{"formula": "a shorted capacitor of tetragonal (P4mm) PbZr0.5Ti0.5O3 (001) between Co-ended CoAl(001) electrodes", "case": "17 cation planes thick, ending in PbO, ordered alloy, CsCl-type CoAl strained to fit the film, abrupt single-domain model", "xc": "r2SCAN+rVV10", "remark": "not checked against measurements", "min. principal electrode strain for lattice matching to the film (tensile > 0) [%]": 0.1, "principal strain ε_max of the electrode constrained to the film lattice (negative if compressive) [%]": 0.1}
{"formula": "a shorted capacitor of tetragonal (P42/nmc) Hf0.5Zr0.5O2 (100) between Ta-ended TaN(111) electrodes", "case": "8 cation planes thick, ordered alloy, clamped to the polar phase's lattice, pseudocubic indices, fourfold axis in the plane along the polar phase's long axis, rock-salt TaN strained to fit the film, abrupt single-domain model", "xc": "r2SCAN+rVV10", "remark": "not checked against measurements", "min. principal electrode strain for lattice matching to the film (tensile > 0) [%]": -2.6, "principal strain ε_max of the electrode constrained to the film lattice (negative if compressive) [%]": -2.4}